Computed values

compound	system	theory	remark	Gibbs energy of reaction at 25 °C [kJ/mol]
the aqueous reaction H2O2 + Si(OH)3(OSiF3) → SiF3(OOH) + Si(OH)4	undissociated molecules at 1 mol/L in pure water, no explicit solvent	PBE0-D3(BJ)/SMD//B3LYP-D4	checked against only a few measurements	42.5
aqueous reaction HF + H13FSi9 (SMILES F[Si]12[SiH2][SiH]3[SiH2][SiH]([SiH2][SiH]1[SiH2]3)[SiH2]2) → H14F2Si9 (SMILES F[Si]1(F)[SiH2][SiH]2[SiH2][SiH]([SiH3])[SiH2][SiH]1[SiH2]2)	undissociated molecules at 1 mol/L in pure water, no explicit solvent	DLPNO-CCSD(T)/CBS//B3LYP-D4 plus ωB97M-V/SMD solvation	checked against only a few measurements; the continuum hydrates HF too weakly	-97.1
aqueous reaction H2SO4 + Al(OH)2(NHAl(OH)2(H2O))(H2O) → S(O)2(OH)(OAl(OH)2(H2O)) + Al(OH)2(NH2)(H2O)	undissociated molecules at 1 mol/L in pure water, no explicit solvent	PBE0-D3(BJ)/SMD//B3LYP-D4	checked against only a few measurements	-85.0
aqueous reaction HF + H16Si10 (SMILES [SiH2]1[SiH]2[SiH2][SiH]3[SiH2][SiH]1[SiH2][SiH]([SiH2]2)[SiH2]3) → H17FSi10 (SMILES F[SiH2][SiH]1[SiH2][SiH]2[SiH2][SiH2][SiH2][SiH]([SiH2]1)[SiH2]2)	undissociated molecules at 1 mol/L in pure water, no explicit solvent	ωB97M-V/C-PCM//B3LYP-D4	checked against only a few measurements	-62.8